We ran r²SCAN on the bcc Mo(110) / 1 atomic plane of rock-salt TiN(001) / bcc Mo(110) junction (bottom-up layer order, 7:5:7 surface meshes in the common cell, largest strain 2.6%, in-plane misorientation of close-packed rows 9° between layers 1 and 2 and 9° between layers 2 and 3) (remark: an idealized interface; a layer is distorted or partly rebuilt) and found that its bottom Mo net Bader charge per unit interface area is 0.8 e/nm², its net Bader charge per unit area of the TiN is -1.7 e/nm² and its net charge per unit area of the top Mo from Bader analysis is 0.8 e/nm².